First-principles data

Q: What does HISS give for C10H8BrNO2S (space group P-1)?
A: The conduction-band effective mass is 1.76 m_0.

Q: What does vdW-DF2 give for PbTiAs2O8 (space group C2/m) (+4.5% biaxial strain in the (010) plane)?
A: The conduction-band effective mass is 1.22 m_0.

Task: estimate the DFT-LDA result for Na2HCl (space group P4/mmm) (remark: doubtful).
Answer: conduction-band effective mass 0.45 m_0

Task: estimate the MGGAC result for KAu2P (space group I-42d) (+1.5% biaxial strain in the (001) plane).
Answer: conduction-band effective mass 0.22 m_0

Task: estimate the r2SCAN+D3(BJ) result for ZnAl2Se4 (space group R-3m) (biaxially strained by +3% in the (0001) plane, cell otherwise fixed).
Answer: conduction-band effective mass 0.18 m_0

Task: estimate the TASK result for HgAlNO (space group Pmma) (remark: doubtful).
Answer: conduction-band effective mass 0.79 m_0

Task: estimate the PBEsol+D3 result for C8H8I4 (space group P2_1/c).
Answer: conduction-band effective mass 2.17 m_0

Task: estimate the SOGGA result for Li2RaGeSe4 (space group I-42m).
Answer: conduction-band effective mass 0.38 m_0